{"compound": "bare W(110) vs. amorphous Si₃N₄ (4.3 nm⁻² NH₂, 4.3 nm⁻² NH)", "system": "initial uptake of MoF6 after the inhibitor acetic acid (100 Pa; a layer with a one-molecule gap in each cell wherever it stays), precursor pressure of 10 Pa", "method": "transition-state theory on r2SCAN+rVV10 (no better than guessing on published processes)", "remark": "this method missed its lab check on sticking probabilities; first steps on ideal surfaces, not a film's selectivity; one patch of a glass that a learned potential made; the limits are for a further step that takes 1 s or no time; the slab has a lower form; this approach missed its lab check on selectivity; uptake on W(110) is rough", "lower limit of log10 of the uptake rate on W(110) over that on Si3N4 (250 °C)": 1.8, "lower limit of log10 of the uptake rate on W(110) over that on Si3N4 (400 °C)": 2.0, "upper limit of log10 of the uptake rate on W(110) over that on Si3N4 (250 °C)": 5.6, "upper limit of log10 of the uptake rate on W(110) over that on Si3N4 (400 °C)": 6.3}